First-principles data

## wurtzite ZnO doped with Ga (8.33% of cation sites), charge-compensated by cation vacancies (4.17% of cation sites), stress-free, one quasi-random Zn42Ga4O48 cell
hybrid DFT (HSE06) results
remark: not checked against measurements
longitudinal sound velocity v33^D: 6.20 km/s

## wurtzite ZnO with Li on 8.33% of the cation sites and Sc on 8.33% of the cation sites, stress-free, one quasi-random Zn40Li4Sc4O48 cell
DFT (r2SCAN) results
remark: not checked against measurements
longitudinal sound velocity v33^D: 5.75 km/s

## wurtzite Al₀.₆₇Sc₀.₃₃N containing 8.33 at.% lanthanum relative to total cations, (0001) film at +3% biaxial strain, one quasi-random Al28Sc16La4N48 cell
r2SCAN+rVV10 results
remark: not checked against measurements
longitudinal sound velocity v33^D: 7.83 km/s

## wurtzite AlN with Lu on 33.3% of the cation sites, (0001) film at -1% biaxial strain, one quasi-random Al32Lu16N48 cell
DFT (r2SCAN) results
remark: not checked against measurements
longitudinal sound velocity v33^D: 6.72 km/s

## wurtzite AlN with Mg on 16.7% of the cation sites and Hf on 16.7% of the cation sites, stress-free, one quasi-random Al32Mg8Hf8N48 cell
r2SCAN+rVV10 results
longitudinal sound velocity v33^D: 7.71 km/s

## wurtzite AlN with Sr on 12.5% of the cation sites and Si on 12.5% of the cation sites, stress-free, one quasi-random Al36Sr6Si6N48 cell
DFT (r2SCAN) results
longitudinal sound velocity v33^D: 9.62 km/s

## wurtzite AlN co-doped with Zn (25% of cation sites) and Zr (25% of cation sites), stress-free, one quasi-random Al24Zn12Zr12N48 cell
DFT (LDA) results
longitudinal sound velocity v33^D: 7.34 km/s

## wurtzite GaN with Mg on 12.5% of the cation sites and Ge on 12.5% of the cation sites, stress-free, one quasi-random Ga36Mg6Ge6N48 cell
DFT (LDA) results
remark: not checked against measurements
longitudinal sound velocity v33^D: 7.98 km/s

## wurtzite GaN containing 16.7 at.% gadolinium relative to total cations, (0001) film at +2% biaxial strain, one quasi-random Ga40Gd8N48 cell
DFT (PBEsol) results
remark: not checked against measurements
longitudinal sound velocity v33^D: 6.43 km/s

## wurtzite AlN containing 16.7 at.% iron relative to total cations, stress-free, one quasi-random Al40Fe8N48 cell
r2SCAN+rVV10 results
remark: an electronic state is unsure
longitudinal sound velocity v33^D: 10.25 km/s

## wurtzite GaN containing 16.7 at.% scandium relative to total cations, (0001) film at -1% biaxial strain, one quasi-random Ga40Sc8N48 cell
DFT (LDA) results
remark: not checked against measurements
longitudinal sound velocity v33^D: 7.71 km/s

## wurtzite Al0.67Sc0.33N with P on 4.17% of the anion sites, stress-free, one quasi-random Al32Sc16P2N46 cell
DFT (r2SCAN) results
longitudinal sound velocity v33^D: 9.01 km/s

## wurtzite AlN co-doped with B (12.5% of cation sites) and Gd (12.5% of cation sites), stress-free, one quasi-random Al36B6Gd6N48 cell
DFT (r2SCAN) results
longitudinal sound velocity v33^D: 8.64 km/s

## wurtzite AlN co-doped with Mg (8.33% of cation sites) and Si (8.33% of cation sites), (0001) film at +3% biaxial strain, one quasi-random Al40Mg4Si4N48 cell
DFT (LDA) results
remark: not checked against measurements
longitudinal sound velocity v33^D: 9.96 km/s

## wurtzite GaN containing 58.3 at.% scandium relative to total cations, stress-free, one quasi-random Sc28Ga20N48 cell
r2SCAN+rVV10 results
remark: not checked against measurements
longitudinal sound velocity v33^D: 6.68 km/s

## wurtzite AlN with B on 4.17% of the cation sites and Gd on 4.17% of the cation sites, stress-free, one quasi-random Al44B2Gd2N48 cell
DFT (PBEsol) results
longitudinal sound velocity v33^D: 10.09 km/s

## wurtzite AlN co-doped with Li (8.33% of cation sites) and P (8.33% of cation sites), stress-free, one quasi-random Al40Li4P4N48 cell
r2SCAN+rVV10 results
longitudinal sound velocity v33^D: 9.89 km/s

## wurtzite AlN co-doped with Ga (4.17% of cation sites) and La (4.17% of cation sites), stress-free, one quasi-random Al44Ga2La2N48 cell
DFT (LDA) results
longitudinal sound velocity v33^D: 10.09 km/s

## wurtzite Al₀.₇₅Sc₀.₂₅N co-doped with Zn (8.33% of cation sites) and Hf (8.33% of cation sites), stress-free, one quasi-random Al28Sc12Hf4Zn4N48 cell
DFT (PBEsol) results
longitudinal sound velocity v33^D: 7.43 km/s

## wurtzite Al0.67Sc0.33N with Y on 8.33% of the cation sites, (0001) film at -3% biaxial strain, one quasi-random Al28Sc16Y4N48 cell
DFT (r2SCAN) results
remark: not checked against measurements
longitudinal sound velocity v33^D: 8.80 km/s

## wurtzite GaN co-doped with Sr (4.17% of cation sites) and Ti (4.17% of cation sites), stress-free, one quasi-random Ga44Sr2Ti2N48 cell
DFT (r2SCAN) results
remark: not checked against measurements
longitudinal sound velocity v33^D: 7.72 km/s

## wurtzite GaN containing 4.17 at.% boron relative to total cations, (0001) film at 0% biaxial strain, one quasi-random Ga46B2N48 cell
DFT (r2SCAN) results
remark: not checked against measurements
longitudinal sound velocity v33^D: 8.25 km/s

## wurtzite GaN containing 33.3 at.% lanthanum relative to total cations, (0001) film at -1% biaxial strain, one quasi-random Ga32La16N48 cell
DFT (r2SCAN) results
remark: not checked against measurements
longitudinal sound velocity v33^D: 5.88 km/s

## wurtzite Ga₀.₇₅Sc₀.₂₅N containing 12.5 at.% indium relative to total cations, stress-free, one quasi-random Ga30Sc12In6N48 cell
DFT (LDA) results
remark: not checked against measurements
longitudinal sound velocity v33^D: 6.95 km/s

## wurtzite AlN co-doped with Be (8.33% of cation sites) and Si (8.33% of cation sites), stress-free, one quasi-random Al40Be4Si4N48 cell
DFT (r2SCAN) results
longitudinal sound velocity v33^D: 11.06 km/s

## wurtzite GaN with Zn on 16.7% of the cation sites and Ta on 8.33% of the cation sites, stress-free, one quasi-random Ga36Zn8Ta4N48 cell
DFT (r2SCAN) results
remark: not checked against measurements
longitudinal sound velocity v33^D: 7.26 km/s

## wurtzite GaN co-doped with Mg (25% of cation sites) and Sn (25% of cation sites), stress-free, one quasi-random Ga24Mg12Sn12N48 cell
DFT (LDA) results
remark: not checked against measurements; the gap is narrow, which makes responses unsure
longitudinal sound velocity v33^D: 7.24 km/s

## lanthanum-doped wurtzite AlN (16.7% of cation sites) with dopants only in alternate basal planes, stress-free, Al40La8N48 cell
r2SCAN+rVV10 results
longitudinal sound velocity v33^D: 8.92 km/s

## wurtzite AlN in which Zn replaces 4.17% of the cations and O replaces 4.17% of the anions, stress-free, one quasi-random Al46Zn2N46O2 cell
DFT (PBEsol) results
longitudinal sound velocity v33^D: 10.56 km/s

## wurtzite AlN with Mg on 8.33% of the cation sites and Hf on 8.33% of the cation sites, (0001) film at 0% biaxial strain, one quasi-random Al40Mg4Hf4N48 cell
r2SCAN+rVV10 results
remark: not checked against measurements
longitudinal sound velocity v33^D: 9.17 km/s

## wurtzite GaN containing 25 at.% scandium relative to total cations, (0001) film at -2% biaxial strain, one quasi-random Ga36Sc12N48 cell
r2SCAN+rVV10 results
remark: not checked against measurements
longitudinal sound velocity v33^D: 7.70 km/s

## wurtzite Al₀.₇₅Sc₀.₂₅N containing 16.7 at.% yttrium relative to total cations, (0001) film at +3% biaxial strain, one quasi-random Al28Sc12Y8N48 cell
r2SCAN+rVV10 results
remark: not checked against measurements
longitudinal sound velocity v33^D: 7.87 km/s